Q: What does r²SCAN give for pyrite-type zinc diselenide (#205)?
A: The compression modulus is 66 GPa.

Task: estimate the HSE result for tetragonal Ba2CaCr2O6 (#139).
Answer: calculated bandgap 2.1 eV